{"compound": "tetragonal SnCdO₂", "space_group": "P4mm", "system": "using the SnZnO₂ cell parameters", "method": "HSE06@PBE", "calculated smallest direct gap [eV]": 1.558}
{"compound": "tetragonal MnFeNi₆", "space_group": "P4/mmm", "system": "+1.6% uniaxial strain parallel to [001]", "method": "WC", "total magnetic moment per atom [μ_B/atom]": 1.25}
{"compound": "cubic iron monosilicide", "space_group": "Fm3̄m", "method": "PET-OMat-S (machine-learned potential)", "remark": "not the ground state", "relative energy vs. the P213 polymorph [meV atom⁻¹]": 771.1}
{"compound": "Zr2Mo2InTe8", "space_group": "Imm2", "method": "GGA-PBE", "V/N [Å³ per atom]": 29.0}
{"compound": "rhombohedral BiAlO₃", "space_group": "R3m", "method": "SevenNet-0+D3(BJ) (machine-learned potential)", "formation energy per atom [eV per atom]": -1.64}
{"compound": "SnCdSSe", "system": "ultrathin sheet, biaxial strain ε_∥ = -0.8%", "method": "GGA-PBEsol", "electron affinity [eV]": 3.77}
{"compound": "orthorhombic NiAg₂Al₅", "space_group": "Pmm2", "method": "PW91", "density of states N(E) averaged over approximately E_F ± 0.2 eV [states/eV per atom]": 0.359}
{"compound": "B2 WMo", "space_group": "Pm-3m", "method": "GGA-PBE", "remark": "without LO-TO splitting", "maximum zone-center phonon frequency (no LO-TO splitting) [cm⁻¹]": 181}
{"compound": "monoclinic InVSe₄", "space_group": "P2₁/c", "system": "ISPIN = 1", "method": "WC", "density of states N(E) averaged over approximately E_F ± 0.4 eV [states/eV per atom]": 0.689}
{"compound": "rhombohedral HfCoGe₂Si₂", "space_group": "R3m", "method": "GGA-PBE", "unit cell dimension a [Å]": 3.749, "unit-cell parameter c [Å]": 24.26, "theoretical density [g/cm³]": 7.404, "average nearest-neighbor distance [Å]": 2.407, "shortest bond length from Si to its first coordination sphere [Å]": 2.239, "maximum first-shell bond length around silicon [Å]": 2.725}
{"compound": "HfSnS4", "space_group": "I212121", "method": "GGA-PBE", "V/N [Å³ per atom]": 25.3}
{"compound": "triclinic Mg₂Zn₂Si₄P₃N₅", "space_group": "P1", "system": "-2% uniaxial strain parallel to [100]", "method": "GGA-PBE", "V/N [Å³ per atom]": 13.7}
{"compound": "orthorhombic V₃O₇F", "space_group": "Cmmm", "method": "r²SCAN", "calculated E_g sampled on the k-grid (possibly larger than the full-zone gap, set to 0 when less than 0.1 eV) [eV]": 0.18}
{"compound": "cubic KLaPbNbO₆", "space_group": "F4̄3m", "system": "at a pressure of 2.5 GPa", "method": "GGA-PBEsol", "unit cell dimension a [Å]": 8.333, "average nearest-neighbor distance [Å]": 2.177, "mean distance d_avg of the 6 nearest atoms from the Pb site [Å]": 2.216}
{"compound": "chalcopyrite lithium indium telluride", "system": "(001)-plane biaxial strain: +1.5%", "method": "GGA-PBE", "remark": "without LO-TO splitting", "maximum zone-center phonon frequency (no LO-TO splitting) [cm⁻¹]": 295}
{"compound": "hexagonal InGaSSe", "space_group": "P6̄m2", "system": "(0001)-plane biaxial strain: +2%", "method": "PET-MAD-S 1.6+D3(BJ) (machine-learned potential)", "V/N [Å³ per atom]": 25.7}
{"compound": "PbSnSeTe", "space_group": "P4/mmm", "system": "+1.2% shear strain between [110] and [001]", "method": "PET-MAD-S 1.6 (machine-learned potential)", "total energy per atom referenced to zero strain [meV atom⁻¹]": 0.129, "shear stress σ_s [GPa]": 0.122}
{"compound": "gallium telluride", "system": "ultrathin sheet, biaxial strain ε_∥ = +2%", "method": "GGA-PBEsol", "ionisation energy [eV]": 5.29}
{"compound": "trigonal TaWS₂Se₂", "space_group": "P3m1", "system": "(0001)-plane biaxial strain: +1%", "method": "PBE+D3(BJ)", "density of states N(E) averaged over approximately E_F ± 0.4 eV [states/eV per atom]": 0.339, "total energy per atom referenced to zero strain [meV atom⁻¹]": 2.769, "mean in-plane normal stress in the tension-positive convention [GPa]": 2.384}
{"compound": "tetragonal Mo₄N₃", "space_group": "I4/mmm", "method": "GGA-PBEsol", "V/N [Å³ per atom]": 10.7}
{"compound": "tetragonal Ba₂SrTi₃O₉", "space_group": "P4mm", "method": "vdW-DF-cx", "harmonic mean of the directional hole effective masses [m₀]": 1.259}
{"compound": "tetragonal PtAg₂Cu₃", "space_group": "P4mm", "method": "GGA-PBEsol", "remark": "doubtful: it includes the strain energy of another functional's geometry", "formation energy per atom [eV per atom]": 0.01}
{"compound": "monoclinic TiSi₂O₆", "space_group": "C2", "method": "HSE03", "calculated E_g [eV]": 5.79}
{"compound": "hexagonal molybdenum mononitride", "space_group": "P6₃/mmc", "system": "(0001)-plane biaxial strain: -2.4%", "method": "PET-OMAD-S (machine-learned potential)", "lowest zone-center optical phonon frequency (negative if imaginary) [cm⁻¹]": 125.7}